Computed values

According to DFT-r2SCAN, SrGe2O (space group R3m) has a ΔH_f of -1.4 eV atom⁻¹.

At the DFT-r2SCAN level, δ′-Ti2N (space group I41/amd) shows a plasma energy ħω_p (r2SCAN) of 3.09 eV, a r2SCAN resistivity of a square wire of width 8 nm at 300 K of 50.7 uOhm cm, a phonon-limited resistivity at 77 K from the Ziman formula (r2SCAN) of 3.95 uOhm cm, a temperature coefficient of the phonon-limited resistivity at 300 K in r2SCAN of 0.42 % per K, a r2SCAN Drude scattering time τ at 300 K of 13.4 fs and a ratio of the largest to the smallest principal resistivity of 1.32.